Simulation summary

r²SCAN+rVV10 gives Cs4NpPu3Se8 in R-3m a distance to the next valence band of its spin of 0.00 eV. r²SCAN+rVV10 gives KSr₂LaSe₄ in P2/m a mean Bader basin volume (K) of 19.5 Å³, a mean Bader basin volume (Sr) of 19.7 Å³, a mean Bader basin volume (La) of 22.9 Å³ and a mean Bader basin volume (Se) of 40.7 Å³. DFT-r2SCAN gives AgBiSF2 in Cmcm an electrons per atom (filled shells, S 3p) of 4.7, a band centre from the valence band top (filled shells, S 3p) of -2.34 eV, an electrons per atom (filled shells, F 2p) of 5.6 and a band centre from the valence band top (filled shells, F 2p) of -3.84 eV. r²SCAN+rVV10 shifted to the HSE06 gap gives Cs₃P₂Cl₉ in P-3m1 a refractive index at long wavelengths of 2.06, an electronic permittivity of 4.23, a refractive index at 589 nm of 2.21, a birefringence at long wavelengths of 0.011, a birefringence at 589 nm of 0.026 and a Abbe number of 7.2.